First-principles data

r²SCAN gives fcc copper an electronic density of states near the Fermi level (within about 0.4 eV) of 0.316 states/eV per atom.

PBE+D3(BJ) predicts that monoclinic VNbAs<sub>2</sub>Br<sub>2</sub> in Cm has a net magnetic moment μ of 0.2 μB per atom.

Tersoff (force field) predicts that the alpha-beryllia (11-20) surface (slab thickness = 8.1 Å) has an E<sub>surf</sub> of 0.9 J m-2.

r²SCAN predicts that trigonal ordered Si<sub>0.5</sub>Ge<sub>0.25</sub>Sn<sub>0.25</sub> in P3m1 has an a of 4.072 Å, a lattice parameter c of 6.745 Å, a mass per unit volume of 4.243 g cm⁻³, an avg. NN distance r<sub>NN</sub> of 2.461 Å and a closest contact distance among atoms other than hydrogen of 2.417 Å.

PBEsol gives a neutral F vacancy in cubic cesium hexafluoroplatinate(IV) (Cs<sub>2</sub>PtF<sub>6</sub>) in Fm-3m (supercell of 36 atoms) an avg. 1NN radial relaxation around the defect (+ outward, − inward) of -0.127 Å and a largest atomic shift in the host crystal of 0.159 Å.

PBE+D3 gives a neutral Te vacancy (site 1 of 5) in trigonal Bi<sub>5</sub>SbSeTe<sub>5</sub> in P3m1 (36-atom host supercell, chemical potentials taken from the elemental phases) (remark: doubtful: it includes the strain energy of another functional's geometry) a formation energy E<sub>f</sub> of 1.6 eV.

PET-OMat-S (machine-learned potential) gives hexagonal Y<sub>2</sub>Sc<sub>2</sub>Si<sub>3</sub> in P-6m2 an atomic volume of 25 Å^3/atom.

PBE predicts that a Zn-for-Si substitution in rhombohedral Zr<sub>3</sub>Mo<sub>3</sub>Si<sub>2</sub> in R32 (-2% (0001) biaxial strain ({111} of the parent cubic lattice), 12.5% Zn-doped) has an electronic density of states near the Fermi level (within about 0.4 eV) of 0.970 states/eV per atom.